r²SCAN+rVV10 run on unsupported (-101) nanosheet comprising 8 cationic layers of m-ZrO2 (P21/c), 1×2 lateral cell, bare surfaces (remark: not checked against measurements; the k-mesh can miss a band edge) finished: electron affinity (from the bulk band edge, mean of both faces) = 2.53 eV
r²SCAN+rVV10 run on freestanding (111)-oriented nonpolar Pbcn HfO2 thin film with a thickness of 5 cation layers, indexed with a = 4.9 Å, b = 5.7 Å, c = 5.2 Å, clean slab biaxially strained by +1.5% (remark: not checked against measurements; the k-mesh can miss a band edge) finished: electron affinity (from the bulk band edge, mean of both faces) = 2.52 eV
one-shot HSE06 on r²SCAN+rVV10 orbitals and geometries run on unsupported (001) nanosheet comprising 6 cationic layers of m-Hf0.5Zr0.5O2 (P21/c), ordering: alternating Hf/Zr planes, added O (as peroxide): 2 per face per cell, cell area: 27 Å² (remark: not checked against measurements; the k-mesh can miss a band edge) finished: electron affinity (from the bulk band edge, face with the higher vacuum level) = 4.07 eV, electron affinity (from the bulk band edge, face with the lower vacuum level) = 4.04 eV
r²SCAN+rVV10 run on free-standing (0001) film of 6 cation layers cut from hexagonal (P-3m1) La2O3, Miller indices referred to a 3.9 × 3.9 × 6.1 Å cell, clean surface (remark: not checked against measurements; the k-mesh can miss a band edge) finished: electron affinity (from the bulk band edge, mean of both faces) = 1.41 eV
one-shot HSE06 on r²SCAN+rVV10 orbitals and geometries run on 6-cation-layer rutile (P42/mnm) TiO2(101) slab in vacuum, 2×1 slab, +2 O (as peroxide) per surface per 50 Å² cell (remark: not checked against measurements; one-shot gaps come out too wide in this compound; the k-mesh can miss a band edge) finished: electron affinity (from the bulk band edge, mean of both faces) = 4.25 eV